Relaxed structures from a DFT study of Be on Ga's site at the threading edge (a-type) dislocation in GaN (P63mc)

They can include metastable forms and reference structures, such as a clean host or a free molecule. Learned potentials proposed many of the starting structures, and made any amorphous part.

The defect in the dipole's cell (BeGa339N340, charge +1), relaxed in r2SCAN:
680
Lattice="27.1054 0 -0.0001 1.511 27.6512 -0.0001 0 0 10.3674" pbc="T T T"
Ga 19.522 1.555 0
Ga 22.86 1.602 0.001
Ga 26.245 1.749 0.001
Ga 2.553 1.932 0
Ga 4.12 4.734 -0.001
Ga 7.866 4.753 -0.001
Ga 17.975 9.807 0
Ga 21.076 9.771 0.001
Ga 24.167 9.85 0.002
Ga 27.195 10.048 0.001
Ga 19.523 12.542 0.002
Ga 22.582 12.563 0.004
Ga 25.588 12.771 0.003
Ga 1.444 13.06 -0.001
Ga 21.045 15.259 0.001
Ga 24.015 15.476 0.002
Ga 26.979 15.771 0.005
Ga 2.894 15.976 0.003
Ga 9.048 16.017 -0.001
Ga 5.969 16.058 0
Ga 25.324 18.485 0.009
Ga 1.265 18.685 0.008
Ga 10.627 18.75 -0.001
Ga 4.374 18.797 0.003
Ga 7.507 18.817 0.001
Ga 26.482 21.335 0.003
Ga 2.645 21.488 0.003
Ga 5.889 21.557 0
Ga 21.039 23.703 0.009
Ga 17.53 23.899 0
Ga 24.532 23.899 0.015
Ga 27.942 24.098 0.006
Ga 4.193 24.241 0.001
Ga 7.505 24.284 -0.001
Ga 19.348 26.496 0.002
Ga 22.72 26.495 0.004
Ga 15.942 26.664 0.001
Ga 26.134 26.657 0.007
Ga 2.439 26.839 0.003
Ga 5.832 26.991 -0.001
Ga 22.413 18.153 0.051
Ga 23.156 21.104 0.081
N 5.211 7.797 1.949
N 6.78 7.809 1.95
N 17.98 9.819 1.945
N 21.079 9.781 1.945
N 24.171 9.862 1.945
N 14.908 9.959 1.945
N 27.208 10.062 1.944
N 11.88 10.15 1.942
N 3.034 10.379 1.923
N 8.944 10.422 1.922
N 5.988 10.653 1.898
N 19.531 12.565 1.937
N 22.574 12.585 1.939
N 16.509 12.71 1.939
N 25.574 12.793 1.943
N 13.514 12.923 1.942
N 1.433 13.073 1.938
N 10.536 13.141 1.936
N 4.436 13.297 1.929
N 7.527 13.319 1.928
N 21.048 15.302 1.924
N 18.06 15.429 1.927
N 24 15.507 1.936
N 15.096 15.693 1.941
N 26.966 15.79 1.945
N 12.095 15.886 1.94
N 2.881 15.995 1.941
N 9.061 16.036 1.938
N 5.969 16.073 1.939
N 19.615 18.08 1.89
N 16.726 18.444 1.937
N 25.343 18.499 1.945
N 13.703 18.627 1.941
N 1.269 18.697 1.948
N 4.376 18.803 1.947
N 7.511 18.823 1.945
N 10.632 18.76 1.943
N 18.749 21.128 1.936
N 15.533 21.304 1.942
N 12.334 21.447 1.95
N 19.522 1.528 1.965
N 16.194 1.586 1.965
N 22.856 1.57 1.966
N 12.821 1.743 1.963
N 26.243 1.716 1.966
N 2.556 1.905 1.967
N 9.423 1.923 1.966
N 5.993 2.084 1.973
N 17.882 4.278 1.959
N 21.165 4.263 1.959
N 24.472 4.333 1.961
N 14.587 4.372 1.959
N 0.727 4.491 1.963
N 11.243 4.535 1.962
N 4.165 4.705 1.971
N 7.818 4.726 1.971
N 19.525 7.01 1.953
N 22.734 7.031 1.953
N 16.324 7.076 1.953
N 25.955 7.145 1.954
N 13.121 7.215 1.953
N 2.09 7.362 1.952
N 9.893 7.415 1.951
N 22.427 18.278 1.984
N 23.219 21.026 2.028
N 26.522 21.332 1.956
N 2.655 21.478 1.957
N 5.892 21.549 1.954
N 9.119 21.536 1.952
N 21.025 23.632 1.989
N 24.519 23.846 1.982
N 17.534 23.864 1.969
N 14.147 24.058 1.96
N 27.94 24.068 1.968
N 4.191 24.217 1.963
N 10.813 24.208 1.959
N 7.506 24.265 1.96
N 19.354 26.457 1.973
N 22.712 26.454 1.975
N 15.948 26.629 1.965
N 26.124 26.615 1.971
N 2.435 26.805 1.967
N 12.558 26.811 1.963
N 5.828 26.963 1.967
N 9.18 26.965 1.966
Ga 17.851 0.676 2.592
Ga 21.194 0.671 2.594
Ga 14.474 0.826 2.591
Ga 24.579 0.811 2.595
Ga 0.884 0.994 2.595
Ga 11.085 1.004 2.592
Ga 4.306 1.168 2.591
Ga 7.679 1.171 2.59
Ga 16.217 3.439 2.59
Ga 19.521 3.381 2.592
Ga 22.832 3.421 2.592
Ga 12.881 3.588 2.59
Ga 26.183 3.559 2.592
Ga 2.481 3.748 2.596
Ga 9.498 3.769 2.594
Ga 5.994 3.965 2.596
Ga 17.909 6.123 2.591
Ga 21.136 6.106 2.592
Ga 14.686 6.218 2.589
Ga 24.375 6.175 2.591
Ga 0.529 6.33 2.59
Ga 11.449 6.378 2.588
Ga 3.818 6.531 2.59
Ga 8.174 6.554 2.591
Ga 19.521 8.847 2.594
Ga 16.402 8.917 2.593
Ga 22.652 8.867 2.595
Ga 25.759 8.981 2.596
Ga 13.324 9.059 2.592
Ga 1.699 9.189 2.595
Ga 10.291 9.248 2.593
Ga 4.61 9.555 2.587
Ga 7.378 9.572 2.586
Ga 17.982 11.648 2.593
Ga 21.061 11.604 2.595
Ga 24.135 11.69 2.596
Ga 14.946 11.8 2.591
Ga 27.149 11.904 2.593
Ga 11.947 12.001 2.589
Ga 3.006 12.2 2.591
Ga 8.974 12.243 2.588
Ga 5.988 12.409 2.589
Ga 19.523 14.373 2.594
Ga 22.581 14.391 2.598
Ga 16.502 14.535 2.588
Ga 25.572 14.624 2.594
Ga 13.528 14.769 2.588
Ga 1.434 14.901 2.593
Ga 10.532 14.972 2.589
Ga 4.445 15.101 2.593
Ga 7.508 15.122 2.591
Ga 21.08 17.073 2.6
Ga 18.058 17.222 2.584
Ga 23.987 17.317 2.591
Ga 15.14 17.534 2.588
Ga 26.925 17.622 2.599
Ga 12.123 17.722 2.588
Ga 2.854 17.816 2.595
Ga 5.95 17.893 2.592
Ga 9.055 17.859 2.59
Ga 19.769 19.759 2.631
Ga 16.995 20.267 2.577
Ga 25.025 20.31 2.587
Ga 13.874 20.456 2.582
Ga 28.194 20.517 2.592
Ga 4.297 20.629 2.59
Ga 10.699 20.59 2.586
Ga 7.503 20.651 2.589
Ga 19.194 22.943 2.6
Ga 22.865 22.868 2.618
Ga 15.771 23.131 2.587
Ga 26.301 23.151 2.598
Ga 2.554 23.308 2.593
Ga 12.437 23.281 2.586
Ga 5.861 23.383 2.59
Ga 9.145 23.372 2.588
Ga 21.036 25.549 2.595
Ga 17.606 25.717 2.589
Ga 24.456 25.701 2.596
Ga 14.208 25.898 2.59
Ga 27.878 25.904 2.596
Ga 4.163 26.059 2.592
Ga 7.504 26.109 2.59
Ga 10.837 26.052 2.589
Be 22.476 19.742 2.725
N 21.891 19.852 4.368
N 17.913 6.128 4.544
N 21.129 6.113 4.545
N 14.711 6.218 4.542
N 24.349 6.18 4.544
N 0.447 6.322 4.54
N 11.534 6.365 4.539
N 3.561 6.49 4.52
N 8.438 6.511 4.52
N 19.518 8.844 4.538
N 16.405 8.908 4.536
N 22.645 8.863 4.538
N 13.343 9.044 4.534
N 25.742 8.969 4.536
N 1.662 9.168 4.531
N 10.334 9.225 4.53
N 4.539 9.54 4.5
N 7.454 9.557 4.499
N 17.972 11.635 4.532
N 21.059 11.596 4.534
N 24.142 11.675 4.534
N 14.942 11.787 4.532
N 27.157 11.884 4.533
N 11.946 11.982 4.533
N 3.004 12.194 4.522
N 8.981 12.238 4.521
N 5.99 12.374 4.51
N 19.509 14.353 4.524
N 22.593 14.372 4.528
N 16.501 14.532 4.526
N 25.589 14.601 4.532
N 13.524 14.752 4.533
N 1.443 14.891 4.532
N 10.528 14.962 4.53
N 4.453 15.085 4.527
N 7.502 15.107 4.526
N 21.052 17.013 4.508
N 18.103 17.253 4.509
N 24 17.286 4.518
N 15.164 17.524 4.532
N 26.919 17.613 4.542
N 12.131 17.713 4.535
N 2.853 17.809 4.538
N 5.949 17.888 4.536
N 9.054 17.851 4.535
N 20.309 19.865 4.454
N 17.17 20.253 4.528
N 24.932 20.3 4.546
N 13.925 20.454 4.542
N 28.168 20.522 4.55
N 4.289 20.635 4.546
N 10.712 20.592 4.543
N 7.504 20.656 4.544
N 9.147 23.385 4.55
N 17.847 0.697 4.559
N 21.196 0.696 4.561
N 14.473 0.85 4.555
N 24.581 0.845 4.558
N 0.883 1.025 4.559
N 11.087 1.027 4.556
N 4.311 1.201 4.562
N 7.676 1.202 4.561
N 19.52 3.396 4.552
N 22.829 3.44 4.553
N 16.218 3.454 4.552
N 12.89 3.603 4.551
N 26.175 3.58 4.553
N 2.468 3.763 4.56
N 9.513 3.779 4.559
N 5.995 4.025 4.572
N 19.219 22.944 4.568
N 22.849 22.953 4.584
N 15.793 23.129 4.555
N 26.287 23.167 4.566
N 2.549 23.328 4.556
N 12.445 23.293 4.55
N 5.86 23.399 4.552
N 21.033 25.577 4.572
N 17.608 25.739 4.557
N 24.461 25.745 4.564
N 14.211 25.918 4.554
N 27.877 25.934 4.56
N 4.166 26.087 4.558
N 7.505 26.131 4.555
N 10.835 26.075 4.555
Ga 4.884 7.715 5.084
Ga 7.111 7.731 5.084
Ga 16.189 1.615 5.182
Ga 19.522 1.556 5.183
Ga 22.86 1.603 5.185
Ga 12.819 1.77 5.181
Ga 26.245 1.75 5.184
Ga 2.553 1.932 5.183
Ga 9.426 1.947 5.181
Ga 5.994 2.12 5.179
Ga 17.882 4.294 5.18
Ga 21.163 4.28 5.181
Ga 14.592 4.387 5.178
Ga 24.466 4.352 5.18
Ga 0.71 4.506 5.177
Ga 11.262 4.546 5.175
Ga 4.12 4.734 5.183
Ga 7.866 4.753 5.183
Ga 19.523 7.013 5.181
Ga 22.721 7.034 5.181
Ga 16.334 7.076 5.179
Ga 25.912 7.145 5.179
Ga 13.167 7.212 5.176
Ga 1.945 7.351 5.178
Ga 10.043 7.402 5.177
Ga 17.975 9.807 5.183
Ga 21.076 9.771 5.185
Ga 24.168 9.849 5.186
Ga 14.911 9.946 5.181
Ga 27.196 10.046 5.184
Ga 11.896 10.133 5.181
Ga 3.013 10.376 5.178
Ga 8.969 10.418 5.176
Ga 5.99 10.576 5.165
Ga 19.522 12.54 5.187
Ga 22.584 12.561 5.19
Ga 16.499 12.693 5.182
Ga 25.591 12.767 5.186
Ga 13.503 12.899 5.18
Ga 1.445 13.059 5.183
Ga 10.528 13.127 5.18
Ga 4.453 13.268 5.181
Ga 7.515 13.289 5.18
Ga 21.047 15.248 5.198
Ga 18.059 15.417 5.184
Ga 24.025 15.466 5.194
Ga 15.083 15.666 5.181
Ga 26.982 15.769 5.188
Ga 12.084 15.867 5.182
Ga 2.896 15.976 5.186
Ga 9.049 16.017 5.183
Ga 5.97 16.058 5.183
Ga 19.666 18.074 5.2
Ga 22.438 18.114 5.177
Ga 16.743 18.418 5.186
Ga 25.334 18.479 5.202
Ga 13.709 18.609 5.183
Ga 1.27 18.686 5.191
Ga 10.629 18.749 5.183
Ga 4.377 18.797 5.187
Ga 7.508 18.817 5.184
Ga 18.852 21.142 5.185
Ga 23.22 21.132 5.17
Ga 15.584 21.294 5.18
Ga 26.496 21.333 5.192
Ga 12.346 21.45 5.18
Ga 2.65 21.488 5.186
Ga 9.12 21.542 5.182
Ga 5.89 21.557 5.184
Ga 21.045 23.71 5.207
Ga 17.527 23.907 5.192
Ga 24.539 23.912 5.203
Ga 14.144 24.081 5.183
Ga 27.944 24.099 5.19
Ga 4.194 24.241 5.185
Ga 10.809 24.228 5.182
Ga 7.505 24.284 5.183
Ga 19.348 26.498 5.186
Ga 22.721 26.497 5.188
Ga 15.941 26.665 5.184
Ga 26.135 26.661 5.189
Ga 2.439 26.839 5.186
Ga 12.553 26.84 5.183
Ga 5.833 26.991 5.183
Ga 9.175 26.991 5.182
N 19.522 1.532 7.149
N 16.193 1.588 7.148
N 12.819 1.746 7.147
N 26.247 1.722 7.149
N 9.422 1.924 7.149
N 17.882 4.279 7.142
N 21.165 4.264 7.143
N 24.472 4.334 7.144
N 14.587 4.373 7.143
N 0.729 4.493 7.147
N 11.243 4.536 7.146
N 19.525 7.011 7.136
N 22.734 7.031 7.137
N 16.324 7.077 7.136
N 25.955 7.145 7.138
N 13.121 7.215 7.137
N 2.091 7.361 7.135
N 9.893 7.415 7.134
N 5.211 7.797 7.133
N 6.781 7.808 7.133
N 17.979 9.819 7.128
N 21.079 9.781 7.129
N 24.171 9.861 7.129
N 14.908 9.959 7.128
N 11.879 10.15 7.126
N 27.21 10.058 7.127
N 3.034 10.379 7.106
N 8.944 10.422 7.105
N 5.988 10.653 7.082
N 19.529 12.565 7.121
N 22.574 12.586 7.123
N 16.507 12.709 7.123
N 25.58 12.783 7.126
N 13.512 12.921 7.125
N 1.435 13.071 7.122
N 10.535 13.141 7.119
N 4.437 13.297 7.112
N 7.527 13.318 7.111
N 21.04 15.301 7.115
N 18.053 15.433 7.114
N 24.019 15.485 7.126
N 15.09 15.691 7.124
N 26.971 15.787 7.128
N 12.092 15.885 7.124
N 2.884 15.994 7.125
N 9.06 16.035 7.122
N 5.97 16.072 7.123
N 19.581 18.117 7.097
N 22.486 18.142 7.084
N 16.703 18.446 7.121
N 25.357 18.503 7.139
N 13.693 18.625 7.125
N 1.28 18.698 7.132
N 4.381 18.803 7.13
N 7.511 18.823 7.129
N 10.628 18.76 7.127
N 18.6 21.156 7.101
N 23.453 21.17 7.103
N 15.505 21.301 7.129
N 26.566 21.339 7.144
N 12.324 21.448 7.133
N 2.671 21.482 7.139
N 9.117 21.537 7.135
N 5.896 21.55 7.137
N 14.142 24.062 7.143
N 4.194 24.22 7.146
N 10.811 24.21 7.143
N 7.507 24.266 7.144
N 15.944 26.636 7.149
N 12.557 26.813 7.146
N 9.18 26.966 7.149
N 22.856 1.573 7.15
N 2.557 1.907 7.151
N 5.994 2.085 7.157
N 4.166 4.706 7.155
N 7.818 4.726 7.155
N 21.031 23.639 7.18
N 17.52 23.886 7.154
N 24.547 23.892 7.167
N 27.949 24.077 7.15
N 19.352 26.462 7.157
N 22.713 26.46 7.159
N 26.134 26.63 7.154
N 2.438 26.809 7.15
N 5.829 26.964 7.15
Ga 19.92 19.942 7.675
Ga 22.149 19.954 7.693
Ga 17.851 0.678 7.776
Ga 21.193 0.675 7.777
Ga 14.472 0.83 7.775
Ga 24.583 0.82 7.779
Ga 0.886 0.998 7.779
Ga 11.084 1.005 7.775
Ga 4.306 1.169 7.775
Ga 7.679 1.172 7.773
Ga 16.217 3.441 7.774
Ga 19.521 3.383 7.775
Ga 22.831 3.422 7.776
Ga 12.881 3.59 7.774
Ga 26.185 3.562 7.776
Ga 2.482 3.749 7.78
Ga 9.498 3.769 7.778
Ga 5.994 3.965 7.779
Ga 17.909 6.124 7.775
Ga 21.136 6.107 7.775
Ga 14.685 6.218 7.773
Ga 24.375 6.176 7.775
Ga 0.529 6.331 7.774
Ga 11.448 6.379 7.772
Ga 3.818 6.531 7.774
Ga 8.174 6.554 7.774
Ga 19.521 8.848 7.777
Ga 16.402 8.917 7.777
Ga 22.652 8.867 7.778
Ga 25.759 8.98 7.779
Ga 13.323 9.059 7.776
Ga 1.701 9.187 7.779
Ga 10.291 9.248 7.777
Ga 4.611 9.554 7.771
Ga 7.378 9.572 7.77
Ga 17.981 11.648 7.777
Ga 21.06 11.606 7.778
Ga 24.135 11.69 7.78
Ga 14.945 11.8 7.774
Ga 27.152 11.899 7.777
Ga 11.947 12 7.773
Ga 3.008 12.199 7.775
Ga 8.974 12.243 7.772
Ga 5.989 12.408 7.773
Ga 19.516 14.375 7.777
Ga 22.58 14.396 7.781
Ga 16.499 14.537 7.771
Ga 25.583 14.611 7.78
Ga 13.525 14.767 7.771
Ga 1.439 14.9 7.777
Ga 10.531 14.971 7.772
Ga 4.447 15.1 7.777
Ga 7.508 15.122 7.775
Ga 21.053 17.093 7.769
Ga 18.058 17.245 7.763
Ga 24.009 17.299 7.788
Ga 15.132 17.533 7.771
Ga 26.937 17.621 7.781
Ga 12.117 17.721 7.772
Ga 2.86 17.815 7.779
Ga 5.952 17.892 7.776
Ga 9.054 17.858 7.774
Ga 16.99 20.267 7.769
Ga 25.069 20.319 7.791
Ga 13.863 20.456 7.766
Ga 28.216 20.52 7.778
Ga 4.304 20.63 7.775
Ga 10.694 20.59 7.77
Ga 7.504 20.651 7.773
Ga 19.168 22.928 7.775
Ga 22.905 22.92 7.796
Ga 15.765 23.127 7.766
Ga 26.314 23.157 7.779
Ga 2.559 23.311 7.776
Ga 12.434 23.281 7.769
Ga 5.863 23.384 7.774
Ga 9.144 23.372 7.772
Ga 21.033 25.553 7.779
Ga 17.601 25.726 7.776
Ga 24.469 25.728 7.785
Ga 14.206 25.9 7.773
Ga 27.882 25.91 7.78
Ga 4.165 26.061 7.776
Ga 7.505 26.11 7.774
Ga 10.837 26.053 7.773
N 17.847 0.696 9.743
N 21.195 0.694 9.745
N 14.473 0.85 9.739
N 24.58 0.843 9.743
N 0.883 1.024 9.743
N 11.087 1.027 9.74
N 4.311 1.201 9.746
N 7.675 1.202 9.745
N 19.52 3.396 9.736
N 22.829 3.44 9.737
N 16.218 3.454 9.735
N 12.89 3.603 9.735
N 26.175 3.58 9.737
N 2.468 3.763 9.744
N 9.513 3.779 9.743
N 17.913 6.128 9.728
N 21.129 6.113 9.729
N 14.711 6.218 9.726
N 24.349 6.18 9.728
N 0.447 6.322 9.724
N 11.534 6.365 9.723
N 3.561 6.49 9.704
N 8.437 6.511 9.704
N 19.518 8.844 9.722
N 16.405 8.908 9.72
N 22.645 8.863 9.722
N 13.342 9.044 9.718
N 25.742 8.97 9.72
N 1.661 9.168 9.715
N 10.334 9.225 9.714
N 4.538 9.54 9.683
N 7.454 9.557 9.683
N 17.972 11.635 9.716
N 21.059 11.596 9.717
N 24.141 11.676 9.718
N 14.941 11.785 9.716
N 27.155 11.887 9.718
N 11.945 11.981 9.716
N 3.003 12.195 9.706
N 8.98 12.238 9.705
N 5.989 12.374 9.693
N 19.507 14.353 9.708
N 22.59 14.372 9.711
N 16.497 14.529 9.711
N 25.584 14.607 9.719
N 13.522 14.751 9.717
N 1.441 14.893 9.717
N 10.526 14.962 9.714
N 4.451 15.086 9.711
N 7.501 15.107 9.71
N 21.062 17.026 9.693
N 18.088 17.244 9.695
N 23.967 17.308 9.724
N 15.158 17.524 9.717
N 26.912 17.614 9.723
N 12.127 17.713 9.719
N 2.85 17.809 9.723
N 5.947 17.888 9.72
N 9.052 17.851 9.719
N 20.244 19.856 9.726
N 21.801 19.872 9.717
N 17.154 20.259 9.733
N 13.917 20.455 9.728
N 28.161 20.522 9.738
N 4.286 20.635 9.732
N 10.71 20.592 9.728
N 7.502 20.656 9.728
N 19.212 22.937 9.748
N 15.789 23.132 9.736
N 26.287 23.168 9.747
N 2.548 23.328 9.74
N 12.444 23.293 9.734
N 5.86 23.399 9.736
N 9.146 23.386 9.734
N 17.608 25.738 9.745
N 14.211 25.919 9.739
N 27.876 25.934 9.744
N 4.166 26.087 9.742
N 7.504 26.131 9.739
N 10.835 26.076 9.739
N 5.995 4.025 9.756
N 24.899 20.312 9.756
N 22.848 22.928 9.776
N 21.032 25.575 9.756
N 24.459 25.74 9.753
Ga 4.884 7.715 10.268
Ga 7.111 7.731 10.268
Ga 5.99 10.576 10.348
Ga 19.651 18.091 10.326
Ga 18.874 21.117 10.348
Ga 16.189 1.615 10.366
Ga 12.82 1.77 10.365
Ga 9.426 1.947 10.365
Ga 5.993 2.12 10.363
Ga 17.882 4.293 10.364
Ga 21.163 4.28 10.365
Ga 14.592 4.387 10.362
Ga 24.466 4.352 10.364
Ga 0.709 4.506 10.361
Ga 11.262 4.546 10.359
Ga 19.523 7.013 10.365
Ga 22.721 7.034 10.365
Ga 16.334 7.076 10.363
Ga 25.912 7.145 10.363
Ga 13.166 7.211 10.36
Ga 1.945 7.352 10.362
Ga 10.042 7.402 10.361
Ga 14.911 9.945 10.365
Ga 11.896 10.133 10.365
Ga 3.013 10.376 10.362
Ga 8.969 10.418 10.36
Ga 16.497 12.692 10.365
Ga 13.502 12.899 10.364
Ga 10.527 13.127 10.364
Ga 4.452 13.268 10.365
Ga 7.515 13.289 10.364
Ga 18.055 15.415 10.36
Ga 15.082 15.666 10.363
Ga 12.083 15.867 10.366
Ga 16.739 18.421 10.361
Ga 13.706 18.61 10.365
Ga 15.582 21.295 10.352
Ga 9.118 21.543 10.366
Ga 12.343 21.451 10.363
Ga 14.144 24.081 10.365
Ga 10.808 24.228 10.365
Ga 12.553 26.84 10.366
Ga 9.174 26.991 10.365
